Calculated properties

amorphous HfO2 with 6.7 OH per nm², surface Hf atom (bonded to 7 O, and to F of the adsorbate; 1.6 Å below the adsorbate-free surface's top heavy atom) beside intact adsorbed SiF2, coverage 0.84 per nm² | HSE06 ΔSCF on r2SCAN+rVV10 geometries (remark: its lab check passed, but had no case like this; one small patch, and a learned potential made the glass; its calibration, in a metal, may not carry over; less sure for a transition metal in a compound) | BE(Hf 4f7/2) relative to E_vac of the surface prior to adsorption (single-line experimental calibration) 21.54 eV